Calculated properties

- hexagonal PdPrZn in P-62m, no. 189: r2SCAN meta-GGA electric field gradient V<sub>zz</sub> at Zn 1.62 ×10²¹ V/m², quadrupole asymmetry parameter for zinc 0.46, magnitude of the Zn quadrupole coupling constant 4.78 MHz, frequency of the uppermost Zn NQR line 1.38 MHz
- tetragonal Bi<sub>2</sub>SrZn<sub>2</sub> in I4/mmm, no. 139: r2SCAN+rVV10 shortest Zn–Zn bond length 2.37 Å, nearest-neighbour bond length d(Zn–Bi) 2.91 Å, nearest-neighbour bond length d(Sr–Bi) 3.67 Å
- Y4Ga5Si2 in P2/m: r2SCAN meta-GGA real permittivity ε′ at 633 nm 1.7, imaginary part of the relative permittivity at 633 nm 18
- CoPtAsO6 in P-31c: r2SCAN+U net magnetization 0.44 μ_B/atom